Q: What does LAK ΔSCF on r2SCAN geometries give for an O atom (of a hydroxyl; neighbours Zn at 1.99 Å (which has 4 O), In at 2.15 Å (6 O); H at 0.986 Å; 0.99 Å from the defect) at interstitial H (charge +1; as a hydroxyl; nearest metals Zn at 2.3 Å, Zn at 2.5 Å, In at 2.7 Å, Ga at 2.9 Å and Ga at 3.0 Å) in amorphous In-Ga-Zn oxide (In:Ga:Zn = 2:2:1) (remark: a learned potential made the glass; includes a lasting rearrangement of the glass; without the cell's charged background, about 0.2 eV higher per unit of positive charge)?
A: The oxygen 1s core-level binding energy minus its mean value in the film without defects is 0.84 eV.